| Crystal | Symmetry | Case | expt. | Method | Remark | Result |
|---|---|---|---|---|---|---|
| Ag$_2$In | #15 | - | - | MS0 | - | near-Fermi-level density of states (DOS, window half-width ≈ 0.4 eV) 0.268 states/eV per atom |
| ordered Hf$_{0.5}$Zr$_{0.5}$Ag$_5$ | #139 | - | - | r²SCAN | - | formation enthalpy 0.0 eV atom⁻¹ |
| Hf$_3$MoRu$_2$ | #123 | - | - | MACE-MPA-0 (machine-learned potential) | - | bulk modulus K 189 GPa |
| Ca3NF3 | P21/m | - | - | LDA | doubtful: it includes the strain energy of another functional's geometry | formation enthalpy -3.1 eV atom⁻¹ |
| Co5Ga | Cmmm | - | - | GGA-PBEsol | - | near-Fermi-level density of states (DOS, window half-width ≈ 0.2 eV) 1.317 states/eV per atom; spin polarization near E$_F$ -65.40 %; shear modulus (VRH average) 84.17 GPa; polycrystalline Young's modulus (Hill) 223.2 GPa; maximum atom-resolved spin moment 1.457 μB; Poisson's ratio from the Hill-averaged bulk and shear moduli 0.326 |
| Cs$_5$HBr$_4$ | #12 | - | - | GGA-PBEsol | - | bulk modulus K 11 GPa |
| Ga2SbS4 | I4/m | +2.4% biaxial strain in the (001) plane | - | r²SCAN | - | a-axis lattice constant 7.589 Å; c-axis lattice parameter 6.071 Å; crystal density 3.699 g/cm^3; average distance from each atom to its closest neighbor 2.365 Å; minimum first-shell coordination distance d$_{min}$ of S 2.297 Å; maximum distance from S to its first-shell neighbors 2.297 Å |
| Ru$_2$Ge$_3$ | #116 | - | band gap 0.34 eV (high-temperature, thermal gap) | HSE | - | computed min. direct gap 0.779 eV |